First-principles data

Task: estimate the r²SCAN result for the lithium magnesium gallium telluride LiMg3Ga3Te8 (space group Pc).
Answer: density 4.48 g/cm³, energy above competing phases 12 meV/atom and cohesive energy 2.97 eV/atom

Q: What does HSE06, as a correction to r²SCAN+rVV10 give for the (11-1) GaO2H2F surface (space group P-1) (against: InP) (remark: about 0.5 eV less on a face of like energy)?
A: The ionisation energy by HSE06 is 10.13 eV and the electron affinity by HSE06 is 4.21 eV.

Q: What does r²SCAN give for the Nb-Be compound Nb3Be2 (space group P4/mbm)?
A: The formation energy is -0.15 eV per atom.

Task: estimate the r²SCAN+D4 result for the francium lithium bismuth telluride Fr2Li11Bi3Te2 (space group R3m).
Answer: formation energy -0.75 eV per atom

Q: What does r²SCAN+rVV10 give for NaSiSe2 (space group P2/c)?
A: The magnetic moment is 0.00 μB per atom.

Task: estimate the band alignment (HSE06, as a correction to r²SCAN+rVV10) result for the (001) Rb4Bi2Si2O13C2 surface (space group C2) (against: Si).
Answer: barrier for electrons from silicon by HSE06 at the most stable face 4.35 eV, barrier for holes from silicon by HSE06 at the most stable face -0.16 eV and limiting barrier from silicon by HSE06 -0.16 eV

Q: What does r²SCAN give for a neutral scandium vacancy (V(Sc)) in Ga4Co8Sc18GeSi (space group P4/mmm)?
A: The change of the net moment by a vacancy is 2.52 μB.

Q: What does r²SCAN give for Ti2Si (space group Pnma)?
A: The shear modulus is 75 GPa and the Young's modulus is 190 GPa.

Task: estimate the r²SCAN+rVV10 result for the thallium tantalum molybdenum nitride TlTa7Mo2N10 (space group P-6m2).
Answer: density 13.38 g/cm³, energy above competing phases 75 meV/atom, cohesive energy 7.14 eV/atom and states at Fermi level 0.08 per eV per atom

Q: What does r²SCAN give for phosphoric anhydride (P2O5) (space group P321)?
A: The formation energy is -2.03 eV per atom.
In experiments on P4O10 (H (hexagonal), R3c), the formation enthalpy is -3009.9 kJ/mol.

Q: What does r²SCAN give for a (10-12)-oriented surface of tungsten carbide W9C4 (space group R32)?
A: The surface energy is 3.19 J/m².

Q: What does the study of doping limits (r²SCAN+rVV10, against HSE06's band edges) give for the indium gallium aluminum arsenide In2GaAlAs4 (space group R3m)?
A: The p-type doping limit above the valence-band top is -0.55 eV and the n-type doping limit below the conduction-band bottom is -0.70 eV.